Simulation summary

r2SCAN+rVV10 gives butanethiol adsorbed on TiN(111), with a full layer of O in the places of the next N, and H on one O in three (0.93 nm² cell) a shortest distance from the molecule's S to the surface's H of 2.12 Å and a net Bader charge of the adsorbed molecule of 0.08 e.
r2SCAN+rVV10 predicts that ethanethiol adsorbed on amorphous SiO₂ with a methylated surface, used as a model of SiOCH, having 2.8 Si-CH₃ and 1.4 OH per square nanometer (1.45 nm² cell) (remark: one patch of a glass that a learned potential made; the slab may have a lower form) has a shortest distance from the molecule's S to the surface's H of 2.31 Å and a net Bader charge of the adsorbed molecule of 0.04 e.